Calculated properties

r²SCAN on r²SCAN+rVV10 geometries gives an N atom (in a molecule with no bond to the surface; bonded to 2 C and Hf; one of 4 alike) of intact adsorbed Hf(NEt2)4 on β-Si3N4(0001) with 6.0 NH2 and 6.0 NH per nm² (coverage 0.67 per nm²) a Bader charge of N (ground state) of -1.31 e, a Bader charge of N (with the core hole, counting its charge) of -1.20 e, an adsorbate's gain of Bader electrons with the core hole (which overstates the charge transfer) of 0.06 and a range of the initial-state N 1s shifts over the like atoms (highest less lowest) of 0.32 eV.
r²SCAN on r²SCAN+rVV10 geometries predicts that an N atom (in C2H6N; bonded to 2 C, and to 2 Cu of the surface) of the adsorbed product of the step Ti(NMe2)4 → Ti(NMe2)3* + NMe2* on bare Cu(100) (coverage 0.99 per nm²) (remark: the product may have lower forms) has a Bader charge of N (ground state) of -1.14 e, a Bader charge of N (with the core hole, counting its charge) of -1.15 e and an adsorbate's gain of Bader electrons with the core hole (which overstates the charge transfer) of 0.63.
r²SCAN on r²SCAN+rVV10 geometries predicts that an N atom (bonded to 2 C and Hf, and to Hf of the surface; one of 2 alike) of intact adsorbed Hf(NMe2)4 on fluorinated monoclinic HfO2(001), with 7.6 bridging F per nm² (coverage 0.95 per nm²) (remark: one of several forms of this termination; the surface is metastable, as it has a lower form) has a Bader charge of N (ground state) of -1.29 e, a Bader charge of N (with the core hole, counting its charge) of -1.21 e and an adsorbate's gain of Bader electrons with the core hole (which overstates the charge transfer) of 0.21.
r2SCAN predicts that Sc on Ga's site next to Si on Ga's site in wurtzite GaN in P63mc (charge +1) has a Bader charge of N (mean over 2 atoms 3.5 Å from the defect's centre) of -1.65 e, a Bader charge of Ga (one atom 3.5 Å from the defect's centre) of 1.62 e, a Bader charge of Ga (one atom 3.6 Å from the defect's centre) of 1.61 e, a Bader charge of Ga (mean over 4 atoms 4.2 Å from the defect's centre) of 1.62 e and a Bader charge of Ga (one atom 4.8 Å from the defect's centre) of 1.62 e.
r²SCAN on r²SCAN+rVV10 geometries gives an N atom (in a molecule with no bond to the surface; bonded to H, C and N; donating an H bond to O) of intact adsorbed 1,2,4-triazole on SiO2(101) (α-cristobalite, OSiMe3: 2.4 nm⁻², OH: 2.4 nm⁻²) (areal coverage of 0.61 per square nanometer) (remark: one of several forms of this termination) a Bader charge of N (ground state) of -0.90 e, a Bader charge of N (with the core hole, counting its charge) of -0.97 e and an adsorbate's gain of Bader electrons with the core hole (which overstates the charge transfer) of 0.11.